Simulation summary

Crystal  Symmetry  System  Theory  Remark  net magnetic moment μ [Bohr magnetons per atom]
Ru6Cu2IrCo6  No. 8  +0.8% uniaxial deformation along [001]  DFT (PBEsol)  not the ground state  0.45
MgNiGaO4  Imma  +0.5% biaxial strain in the (100) plane  DFT (PBEsol)  -  0.14
Ni3Li  I4/mmm  -  DFT (r2SCAN)  -  0.38
Ru5RhCo10  No. 21  -  DFT (PBEsol)  doubtful  0.46
B2 NiMn  No. 221  uniaxial strain ∥ [001]: +2%, transverse dimensions constant  DFT (PBEsol)  -  2.16
LuFeNO  No. 123  ↑↓↑↓ spin order  AM05  -  0.00
Co3Ni7  No. 38  +2% uniaxial deformation along [100]  DFT (PBEsol)  -  0.94
Co5CuAl4  No. 123  under 10 GPa  r2SCAN+rVV10  -  0.14